Simulation summary

We ran rev-vdW-DF2 on the reaction Rh(CH3)(PF3)2* + H* → Rh(PF3)2* + CH4* on Rh(211) (remark: the barrier may be far too high, as the path may not begin at the reactant's lowest pose) and found that its rhodium-carbon distance in the activated complex (bond being broken) is 2.29 Å, its C-H bond length in the transition state (forming bond) is 1.57 Å, its transition-state imaginary-mode wavenumber with immobile slab atoms, sign dropped is 1024 cm⁻¹, its net adsorbate charge at the transition state from Bader analysis is -0.22 e and its ΔZPE‡ (forward) is 0.03 eV.
When Rh(C2H5)F2(ads) → RhF2(ads) + C2H5(ads) on mixed-terminated (Al/Rh) RhAl(110) is calculated with rev-vdW-DF2, the rhodium-carbon distance in the activated complex (bond being broken) is 2.23 Å, the transition-state imaginary-mode wavenumber with immobile slab atoms, sign dropped is 160 cm⁻¹, the net adsorbate charge at the transition state from Bader analysis is -1.62 e and the ΔZPE‡ (forward) is -0.05 eV.
When the reaction Rh(CH2CCH2)* → Rh* + CH2CCH2* on Si-terminated MnP-type RhSi(011) (axes b < a < c) is calculated with rev-vdW-DF2 (remark: a much lower path may exist), the rhodium-carbon distance in the activated complex (bond being broken) is 2.93 Å, the transition-state imaginary-mode wavenumber with immobile slab atoms, sign dropped is 83 cm⁻¹, the net adsorbate charge at the transition state from Bader analysis is -1.38 e and the ΔZPE‡ (forward) is -0.02 eV.